Simulation summary

At the HSEsol level, orthorhombic MgNaAs (Pnma, #62) shows a calculated least direct gap of 1.81 eV, a density of 3.18 g/cm³ and an energy above competing phases of -96 meV/atom.